Computed values

| formula | symmetry | method | remark | ΔE_mix vs. Pmmn CsRbO2 and Pmmn RbNaO2 [meV/atom] |
|---|---|---|---|---|
| CsRb3Na2O6 | Pmm2 | r2SCAN meta-GGA | doubtful: the cell and its end members may not have kept one structure | 38.67 |